{"compound": "monoclinic CsPbBiTe3", "space_group": "P21/m, No. 11", "method": "r2SCAN+rVV10", "electrons per atom (filled shells, Cs 5p)": 6.0, "band centre from the valence band top (filled shells, Cs 5p) [eV]": -9.03, "electrons per atom (filled shells, Pb 6s)": 1.8, "band centre from the valence band top (filled shells, Pb 6s) [eV]": -8.04, "electrons per atom (filled shells, Pb 6p)": 2.1, "electrons per atom (filled shells, Bi 6s)": 2.0}
{"compound": "tetragonal Y4ZnSe3", "space_group": "I4/mmm, No. 139", "method": "DFT (r2SCAN)", "electrons per atom (filled shells, Y 4d)": 2.3, "band centre from the Fermi level (filled shells, Y 4d) [eV]": -2.64, "electrons per atom (filled shells, Zn 3d)": 9.9, "band centre from the Fermi level (filled shells, Zn 3d) [eV]": -6.97, "electrons per atom (filled shells, Se 4p)": 4.6, "band centre from the Fermi level (filled shells, Se 4p) [eV]": -4.68}
{"compound": "Ca12Pd6Bi", "space_group": "Im-3", "method": "DFT (r2SCAN)", "electrons per atom (filled shells, Pd 4d)": 9.7, "band centre from the Fermi level (filled shells, Pd 4d) [eV]": -2.86, "electrons per atom (filled shells, Bi 6s)": 1.9, "band centre from the Fermi level (filled shells, Bi 6s) [eV]": -10.80, "electrons per atom (filled shells, Bi 6p)": 4.9, "band centre from the Fermi level (filled shells, Bi 6p) [eV]": -2.32}
{"compound": "NpP2BrO8", "space_group": "P-1", "method": "DFT (r2SCAN)", "electrons per atom (filled shells, Np 6d)": 1.5, "band centre from the valence band top (filled shells, Np 6d) [eV]": -5.17, "electrons per atom (filled shells, Np 5f)": 3.5, "band centre from the valence band top (filled shells, Np 5f) [eV]": -1.96, "electrons per atom (filled shells, P 3p)": 1.0, "band centre from the valence band top (filled shells, P 3p) [eV]": -5.96}
{"compound": "spinel cadmium chromium selenide", "method": "DFT (r2SCAN)", "electrons per atom (filled shells, Cd 4d)": 10, "band centre from the valence band top (filled shells, Cd 4d) [eV]": -8.45, "electrons per atom (filled shells, Cr 3d)": 4.7, "band centre from the valence band top (filled shells, Cr 3d) [eV]": -2.10, "electrons per atom (filled shells, Se 4p)": 4.8, "band centre from the valence band top (filled shells, Se 4p) [eV]": -2.71}
{"compound": "Al2(HPO3)3·4H2O", "space_group": "P21", "method": "DFT (r2SCAN)", "electrons per atom (filled shells, O 2p)": 5.1, "band centre from the valence band top (filled shells, O 2p) [eV]": -3.00}
{"compound": "monoclinic V2Cr4Zn3C3", "space_group": "C2/c, No. 15", "method": "DFT (r2SCAN)", "electrons per atom (filled shells, C 2p)": 3.3, "band centre from the Fermi level (filled shells, C 2p) [eV]": -4.95}
{"compound": "orthorhombic Sc2NiIrAl4", "space_group": "Amm2, No. 38", "method": "DFT (r2SCAN)", "electrons per atom (filled shells, Sc 3d)": 1.8, "band centre from the Fermi level (filled shells, Sc 3d) [eV]": -2.05, "electrons per atom (filled shells, Ni 3d)": 8.9, "band centre from the Fermi level (filled shells, Ni 3d) [eV]": -2.16, "electrons per atom (filled shells, Ir 5d)": 8.2, "band centre from the Fermi level (filled shells, Ir 5d) [eV]": -3.20}
{"compound": "tetragonal Ca2La4Sb3O2", "space_group": "I4/mmm, No. 139", "method": "r2SCAN+rVV10", "electrons per atom (filled shells, Sb 5p)": 4.1, "band centre from the Fermi level (filled shells, Sb 5p) [eV]": -2.53, "electrons per atom (filled shells, O 2p)": 4.8, "band centre from the Fermi level (filled shells, O 2p) [eV]": -5.14}
{"compound": "cubic V2Cu3Ga8", "space_group": "I-43d, No. 220", "method": "DFT (r2SCAN)", "electrons per atom (filled shells, V 3d)": 4.2, "band centre from the Fermi level (filled shells, V 3d) [eV]": -1.47, "electrons per atom (filled shells, Cu 3d)": 9.7, "band centre from the Fermi level (filled shells, Cu 3d) [eV]": -3.61, "electrons per atom (filled shells, Ga 4s)": 1.1, "band centre from the Fermi level (filled shells, Ga 4s) [eV]": -6.55}
{"compound": "Sr3La2Pt4Zn2", "space_group": "P-3m1", "method": "r2SCAN+rVV10", "electrons per atom (filled shells, La 5d)": 2.1, "band centre from the Fermi level (filled shells, La 5d) [eV]": -2.20, "electrons per atom (filled shells, La 4f)": 0.2, "band centre from the Fermi level (filled shells, La 4f) [eV]": -2.86, "electrons per atom (filled shells, Pt 5d)": 9.3, "band centre from the Fermi level (filled shells, Pt 5d) [eV]": -3.23}
{"compound": "Sc2MnIr3", "space_group": "P63/mmc", "method": "DFT (r2SCAN)", "electrons per atom (filled shells, Sc 3d)": 1.8, "band centre from the Fermi level (filled shells, Sc 3d) [eV]": -2.36, "electrons per atom (filled shells, Mn 3d)": 5.6, "band centre from the Fermi level (filled shells, Mn 3d) [eV]": -2.78, "electrons per atom (filled shells, Ir 5d)": 8.0, "band centre from the Fermi level (filled shells, Ir 5d) [eV]": -3.18}
{"compound": "La2TiPt3Si4", "space_group": "P-4m2", "method": "DFT (r2SCAN)", "electrons per atom (filled shells, Pt 5d)": 8.9, "band centre from the Fermi level (filled shells, Pt 5d) [eV]": -4.17, "electrons per atom (filled shells, Si 3p)": 2.9, "band centre from the Fermi level (filled shells, Si 3p) [eV]": -3.42}
{"compound": "orthorhombic Pd6Zn5Sb", "space_group": "Cmmm, No. 65", "method": "DFT (r2SCAN)", "electrons per atom (filled shells, Sb 5p)": 3.7, "band centre from the Fermi level (filled shells, Sb 5p) [eV]": -4.41}
{"compound": "monoclinic Rb(H2SO4)(HSO4)", "space_group": "P21/c, No. 14", "method": "DFT (r2SCAN)", "electrons per atom (filled shells, Rb 4p)": 6.0, "band centre from the valence band top (filled shells, Rb 4p) [eV]": -7.78, "electrons per atom (filled shells, H 1s)": 0.4, "band centre from the valence band top (filled shells, H 1s) [eV]": -8.14, "electrons per atom (filled shells, S 3p)": 1.3, "band centre from the valence band top (filled shells, S 3p) [eV]": -6.17}
{"compound": "hexagonal CaNi6Ga4", "space_group": "P-6m2, No. 187", "method": "DFT (r2SCAN)", "electrons per atom (filled shells, Ni 3d)": 8.9, "band centre from the Fermi level (filled shells, Ni 3d) [eV]": -1.87, "electrons per atom (filled shells, Ga 4s)": 1.3, "band centre from the Fermi level (filled shells, Ga 4s) [eV]": -6.98, "electrons per atom (filled shells, Ga 4p)": 2.5, "band centre from the Fermi level (filled shells, Ga 4p) [eV]": -3.53}
{"compound": "tetragonal ordered LaSbTe0.5S0.5", "space_group": "P4mm, No. 99", "method": "r2SCAN+rVV10", "electrons per atom (filled shells, Te 5s)": 1.6, "band centre from the Fermi level (filled shells, Te 5s) [eV]": -10.79, "electrons per atom (filled shells, Te 5p)": 4.4, "band centre from the Fermi level (filled shells, Te 5p) [eV]": -2.49, "electrons per atom (filled shells, S 3p)": 4.7, "band centre from the Fermi level (filled shells, S 3p) [eV]": -2.45}
{"compound": "U3Co7B2", "space_group": "P63/mmc", "method": "DFT (r2SCAN)", "electrons per atom (filled shells, U 6d)": 3.1, "band centre from the Fermi level (filled shells, U 6d) [eV]": -3.21, "electrons per atom (filled shells, U 5f)": 2.9, "band centre from the Fermi level (filled shells, U 5f) [eV]": -1.34, "electrons per atom (filled shells, Co 3d)": 7.8, "band centre from the Fermi level (filled shells, Co 3d) [eV]": -2.34}
{"compound": "rhombohedral CaPdAu2Ga4", "space_group": "R-3m, No. 166", "method": "DFT (r2SCAN)", "electrons per atom (filled shells, Pd 4d)": 9.2, "band centre from the Fermi level (filled shells, Pd 4d) [eV]": -3.81, "electrons per atom (filled shells, Au 5d)": 9.6, "band centre from the Fermi level (filled shells, Au 5d) [eV]": -5.02, "electrons per atom (filled shells, Ga 4s)": 1.3, "band centre from the Fermi level (filled shells, Ga 4s) [eV]": -6.30}
{"compound": "triclinic C11H9ClN2O4", "space_group": "P-1, No. 2", "method": "r2SCAN+rVV10", "electrons per atom (filled shells, C 2p)": 2.7, "band centre from the valence band top (filled shells, C 2p) [eV]": -5.74, "electrons per atom (filled shells, H 1s)": 0.6, "band centre from the valence band top (filled shells, H 1s) [eV]": -6.22, "electrons per atom (filled shells, O 2p)": 4.3, "band centre from the valence band top (filled shells, O 2p) [eV]": -4.69}
{"compound": "half-Heusler HfRhSb", "method": "DFT (r2SCAN)", "electrons per atom (filled shells, Hf 5d)": 2.9, "band centre from the valence band top (filled shells, Hf 5d) [eV]": -2.46, "electrons per atom (filled shells, Rh 4d)": 8.4, "band centre from the valence band top (filled shells, Rh 4d) [eV]": -2.97, "electrons per atom (filled shells, Sb 5s)": 1.5, "band centre from the valence band top (filled shells, Sb 5s) [eV]": -10.20}
{"compound": "FeNi2Pt6", "space_group": "P42/mnm", "method": "DFT (r2SCAN)", "electrons per atom (filled shells, Fe 3d)": 6.4, "band centre from the Fermi level (filled shells, Fe 3d) [eV]": -4.06, "electrons per atom (filled shells, Ni 3d)": 8.7, "band centre from the Fermi level (filled shells, Ni 3d) [eV]": -2.08, "electrons per atom (filled shells, Pt 5d)": 9.0, "band centre from the Fermi level (filled shells, Pt 5d) [eV]": -3.61}
{"compound": "tetragonal AgZn", "space_group": "I41/amd, No. 141", "method": "DFT (r2SCAN)", "electrons per atom (filled shells, Ag 4d)": 9.9, "band centre from the Fermi level (filled shells, Ag 4d) [eV]": -5.33, "electrons per atom (filled shells, Zn 3d)": 10, "band centre from the Fermi level (filled shells, Zn 3d) [eV]": -7.75}
{"compound": "rhombohedral La2RhAl3", "space_group": "R-3m, No. 166", "method": "DFT (r2SCAN)", "electrons per atom (filled shells, La 5d)": 2.4, "band centre from the Fermi level (filled shells, La 5d) [eV]": -2.20, "electrons per atom (filled shells, La 4f)": 0.2, "band centre from the Fermi level (filled shells, La 4f) [eV]": -1.43, "electrons per atom (filled shells, Rh 4d)": 8.4, "band centre from the Fermi level (filled shells, Rh 4d) [eV]": -2.27}
{"compound": "monoclinic Ag5Zn2Ga4", "space_group": "C2/m, No. 12", "method": "DFT (r2SCAN)", "electrons per atom (filled shells, Ag 4d)": 9.8, "band centre from the Fermi level (filled shells, Ag 4d) [eV]": -5.32, "electrons per atom (filled shells, Zn 3d)": 10, "band centre from the Fermi level (filled shells, Zn 3d) [eV]": -7.93, "electrons per atom (filled shells, Ga 4s)": 1.4, "band centre from the Fermi level (filled shells, Ga 4s) [eV]": -6.43}
{"compound": "tetragonal Ba2SrZn3", "space_group": "P4/mmm, No. 123", "method": "DFT (r2SCAN)", "electrons per atom (filled shells, Ba 5p)": 6.0, "band centre from the Fermi level (filled shells, Ba 5p) [eV]": -14.05, "electrons per atom (filled shells, Zn 3d)": 10, "band centre from the Fermi level (filled shells, Zn 3d) [eV]": -7.21}
{"compound": "Er6Ni2Ga", "space_group": "Immm", "method": "DFT (r2SCAN)", "electrons per atom (filled shells, Er 5d)": 2.1, "band centre from the Fermi level (filled shells, Er 5d) [eV]": -1.68, "electrons per atom (filled shells, Ni 3d)": 8.8, "band centre from the Fermi level (filled shells, Ni 3d) [eV]": -2.19, "electrons per atom (filled shells, Ga 4s)": 1.2, "band centre from the Fermi level (filled shells, Ga 4s) [eV]": -6.35}
{"compound": "triclinic C10H13BrO4S", "space_group": "P-1, No. 2", "method": "r2SCAN+rVV10", "electrons per atom (filled shells, C 2p)": 2.8, "band centre from the valence band top (filled shells, C 2p) [eV]": -4.58, "electrons per atom (filled shells, H 1s)": 0.7, "band centre from the valence band top (filled shells, H 1s) [eV]": -4.74, "electrons per atom (filled shells, O 2p)": 4.6, "band centre from the valence band top (filled shells, O 2p) [eV]": -3.32}
{"compound": "LiBaLaTe3", "space_group": "Cmcm", "method": "r2SCAN+rVV10", "electrons per atom (filled shells, Ba 5p)": 6.0, "band centre from the valence band top (filled shells, Ba 5p) [eV]": -12.97, "electrons per atom (filled shells, La 5d)": 1.9, "electrons per atom (filled shells, La 4f)": 0.2, "band centre from the valence band top (filled shells, La 4f) [eV]": -0.84, "electrons per atom (filled shells, Te 5s)": 1.8}
{"compound": "monoclinic C8H4O4Sn", "space_group": "C2, No. 5", "method": "r2SCAN+rVV10", "electrons per atom (filled shells, C 2p)": 2.6, "band centre from the valence band top (filled shells, C 2p) [eV]": -5.39, "electrons per atom (filled shells, O 2p)": 4.7, "band centre from the valence band top (filled shells, O 2p) [eV]": -4.20}
{"compound": "marcasite-type osmium ditelluride", "method": "DFT (r2SCAN)", "electrons per atom (filled shells, Os 5d)": 7.3, "band centre from the valence band top (filled shells, Os 5d) [eV]": -2.29, "electrons per atom (filled shells, Te 5s)": 1.8, "band centre from the valence band top (filled shells, Te 5s) [eV]": -12.08, "electrons per atom (filled shells, Te 5p)": 4.0, "band centre from the valence band top (filled shells, Te 5p) [eV]": -4.02}
{"compound": "rhombohedral Ba2Pt6ZnP", "space_group": "R-3m, No. 166", "method": "DFT (r2SCAN)", "electrons per atom (filled shells, P 3p)": 3.7, "band centre from the Fermi level (filled shells, P 3p) [eV]": -5.32}